Calculated properties

Task: estimate the PBEsol on HSE06 geometries result for the (S_As–Va_Ga) defect complex in zinc-blende gallium monoarsenide in F-43m (charge 0, spin 1, about Cs symmetry, nucleus: As with 3 Ga at 2.44 to 2.46 Å, with the most spin, mean of 2 alike) (remark: the ground state is unsure; the isotropic part lacks core polarization; in a test radical the isotropic part was over 25% off the all-electron value).
Answer: ⁷⁵As isotropic hyperfine coupling constant a_iso 133 MHz and ⁷⁵As dipolar hyperfine coupling A_dip (A∥ = A_iso + 2A_dip) 45.4 MHz